## intermetallic La₃Rh₂AgIn₃(101̄0) surface (P6̄2m), 19.6 Å film
HSE06 results
remark: doubtful: it includes the strain energy of another functional's geometry
surface energy σ: 0.98 J/m^2

## intermetallic Sc₄ZrCu₅ (P4/mmm)
HSE06 results
DOS within ~0.2 eV of E_F: 0.607 states/eV per atom

## ClCs₃F₂(101̄0) surface (P3̄m1), 15.2 Å film
HSE06 results
mean nearest-neighbor separation: 2.918 Å
distance between the top and bottom atomic planes of the slab: 13.95 Å
shortest interatomic distance d_min: 2.704 Å

## indium aluminum antimonide In₂AlSb₃ (Cmc2₁), Mg substitutional on Al, 1 in 4
PBEsol results
cell length a: 5.933 Å
length of lattice vector b: 6.098 Å
c: 17.12 Å
average distance from the dopant site to its 8 nearest neighbors: 3.099 Å
change in cell volume per atom: 0.406 %

## intermetallic TiMoMn₄ (F4̄3m), Cd substitutional on Mn, 1 in 16
LDA results
remark: doubtful: it includes the strain energy of another functional's geometry
substitutional energy: 2.40 eV

## Br₂ISc (C2/m), isolated sheet, 2 layers
r²SCAN+D3(BJ) results
cleaving energy: 0.20 J/m^2

## intermetallic MoNi₂(001) surface (Cmcm), 8.3 Å film
WC results
DOS within ~0.2 eV of E_F: 0.942 states/eV per atom

## MoTlOI4 (C2), sheet, 2 layers
PBEsol+DMFT results
remark: not the ground state
largest paramagnetic-state d-shell local moment at long times: 0.929 Bohr magnetons
highest instantaneous on-site magnetic moment of the d electrons: 1.793 Bohr magnetons